clean (111)-oriented Cu2O surface, Hf atom (in C13H17HfO; bonded to O and 10 C, and to O of the surface) of reacted Hf(MeCp)2Me(OMe) (split into C13H17HfO (on O) and CH3 (on Cu)), adsorbed at an areal density of 0.81/nm²
functional: r2SCAN ΔSCF on r2SCAN+rVV10 geometries
remark: its lab check passed, but had no case like this; another termination may be more stable; the surface is metastable, as it has a lower form; includes a rearrangement of the slab; its calibration, in a metal, may not carry over; other products may be lower; less sure, as electrons probably drifted into a level that the hole pulls down; less sure for a transition metal in a compound
Hf 4f7/2 core ionization energy (relative to the vacuum level of the surface with no adsorbate, calibrated using one experimental peak): 21.50 eV